Simulation summary

crystal, symmetry, system, theory, remark, isotropic ⁹³Nb hyperfine coupling a [MHz]
monoclinic HfO2, P21/c, "Nb on Hf's site next to Y on Hf's site, charge -1, spin 1/2, about C1 symmetry, nucleus: Nb with 7 O at 2.00 to 2.26 Å, part of the defect and with the most spin", PBEsol on HSE06 geometries, "transition-metal guests' couplings missed their lab check; much of the isotropic part may be the PAW potential's error; the PAW potential put a test molecule's isotropic part far off; the orbital term is left out, and may be large", -140
monoclinic ZrO2, P21/c, "C on O's site next to Nb on Zr's site, charge -2, spin 1/2, on the O site with 4 Zr at a mean 2.21 Å, about C1 symmetry, nucleus: Nb with 1 C at 2.02 Å and 6 O at 2.10 to 2.33 Å, part of the defect and with the most spin", DD-PBE0 on HSE06 geometries, "transition-metal guests' couplings missed their lab check; much of the isotropic part may be the PAW potential's error; the PAW potential put a test molecule's isotropic part far off; the orbital term is left out, and may be large", -263